{"formula": "Zn4Be2S2Te3Se", "sg": "C2, No. 5", "xc": "PET-MAD-S 1.6 (machine-learned potential)", "incompressibility [GPa]": 61}
{"formula": "AgGaS2", "sg": "C2/m", "xc": "PBEsol", "remark": "doubtful: it relaxed to a cell whose proportions differ from the given one's by over 8%", "static k value": 13.3, "experimental value": "AgGaS2 (chalcopyrite, I-42d): static permittivity = 8.37"}
{"formula": "GaInScYN4", "sg": "Pm, No. 6", "xc": "r²SCAN", "static k value": 12.5}
{"formula": "Ru2NbTi", "sg": "C2/m, No. 12", "xc": "PET-OMat-S (machine-learned potential)", "volume per atom [Å³/atom]": 15.4}
{"formula": "Cu3IrHg2", "sg": "R-3m, No. 166", "xc": "HISS", "average DOS within approximately ±0.4 eV of the Fermi level [states/eV per atom]": 0.264}
{"formula": "SrAlGaB2O7", "sg": "R3", "xc": "r²SCAN", "electron effective mass m* [mₑ]": 0.55}
{"formula": "VCsBr6", "sg": "C2/m, No. 12", "xc": "PET-OMat-S (machine-learned potential)", "incompressibility [GPa]": 5}
{"formula": "Zn4SiGeO8", "sg": "F-43m, No. 216", "xc": "PBEsol", "remark": "without LO-TO splitting", "top zone-centre optical mode [1/cm]": 771}
{"formula": "Ga4N2PSb", "sg": "Cm, No. 8", "xc": "SevenNet-l3i5 (machine-learned potential)", "frequency of the lowest Γ-point optical mode (negative values denote imaginary frequencies) [1/cm]": 51.65}
{"formula": "GaInPAs", "sg": "R3m, No. 160", "xc": "PBEsol+D3(BJ)", "calculated band gap E_g [eV]": 0.00}
{"formula": "Ga2BaTe4", "sg": "Cccm, No. 66", "xc": "r2SCAN+SOC", "hole effective mass (harmonic mean over directions) [mₑ]": 0.606}
{"formula": "Al2Ta3Ti3C4", "sg": "P3m1, No. 156", "xc": "r²SCAN", "formation energy from the elements [eV atom⁻¹]": -0.84}